Computed values

ScTe3 (P2_1/m, No. 11) / r2SCAN+rVV10 / Sc 3d orbital occupancy per atom 1.8 / DOS-weighted average of E − E_F over occupied Sc 3d states -1.84 eV / Te 5s orbital occupancy per atom 1.9 / DOS-weighted average of E − E_F over occupied Te 5s states -10.88 eV / Te 5p orbital occupancy per atom 4.3 / DOS-weighted average of E − E_F over occupied Te 5p states -2.46 eV
CeCu5Sn (Pnma, No. 62) / r2SCAN / Sn 5s orbital occupancy per atom 1.4 / DOS-weighted average of E − E_F over occupied Sn 5s states -7.95 eV / Sn 5p orbital occupancy per atom 3.2 / DOS-weighted average of E − E_F over occupied Sn 5p states -3.14 eV
C2H3AgN4 (C2/c) / r2SCAN+rVV10 / H 1s orbital occupancy per atom 0.6 / occupied H 1s band center relative to the valence band maximum -4.98 eV
Ni2SbTe (Pbcm, No. 57) / r2SCAN / Te 5s orbital occupancy per atom 1.8 / DOS-weighted average of E − E_F over occupied Te 5s states -12.42 eV / Te 5p orbital occupancy per atom 4.3 / DOS-weighted average of E − E_F over occupied Te 5p states -4.59 eV
Cs3YSb2Te6 (C2/m, No. 12) / r2SCAN+rVV10 / Te 5s orbital occupancy per atom 1.8 / occupied Te 5s band center relative to the valence band maximum -10.32 eV / Te 5p orbital occupancy per atom 4.7 / occupied Te 5p band center relative to the valence band maximum -1.68 eV
C13H15FO2 (P-1, No. 2) / r2SCAN+rVV10 / F 2p orbital occupancy per atom 5.3 / occupied F 2p band center relative to the valence band maximum -5.43 eV
C15H15NO4S (P-1, No. 2) / r2SCAN+rVV10 / C 2p orbital occupancy per atom 2.8 / occupied C 2p band center relative to the valence band maximum -4.74 eV / H 1s orbital occupancy per atom 0.7 / occupied H 1s band center relative to the valence band maximum -5.52 eV / O 2p orbital occupancy per atom 4.6 / occupied O 2p band center relative to the valence band maximum -3.90 eV
Cr(NH3)4ICl2 (C2/m, No. 12) / r2SCAN+U+rVV10 / Cr 3d orbital occupancy per atom 4.2 / occupied Cr 3d band center relative to the valence band maximum -1.96 eV / N 2p orbital occupancy per atom 4.3 / occupied N 2p band center relative to the valence band maximum -5.75 eV / H 1s orbital occupancy per atom 0.5 / occupied H 1s band center relative to the valence band maximum -6.87 eV